First-principles data

When B substituting for S (B$_\text{S}$) in rock-salt scandium monosulfide in Fm$\bar{3}$m (6.25% B) is calculated with DFT-r2SCAN, the density of states within about 0.4 eV of the Fermi level is 0.507 states/eV per atom. When Sb substituting for Se in 2H-TaSe2 in P63/mmc (25% Sb) is calculated with HSE06+D3(BJ), the density of states within about 0.4 eV of the Fermi level is 0.449 states/eV per atom. When Si substituting for Co (Si$_\text{Co}$) (12-fold site) in γ′-tetracobalt nitride (1 in 28) is calculated with r2SCAN+rVV10, the density of states within about 0.4 eV of the Fermi level is 0.793 states/eV per atom, the spin polarisation near the Fermi level is -74.04 %, the net spin moment of the cell is 43.32 μB and the largest spin moment on one atom is 2.099 μB. We ran DFT-PBEsol on a neutral interstitial N atom (N$_\text{i}$) in tetragonal WRu$_3$Si$_2$ in P4/mmm (24-atom cell) (remark: doubtful) and found that its density of states within about 0.4 eV of the Fermi level is 0.399 states/eV per atom.